Simulation summary

| compound | space group | theory | magnetic moment [μB per atom] |
|---|---|---|---|
| WO₂Cl₂ | Pmc2₁ | r²SCAN+D4 | 0.0 |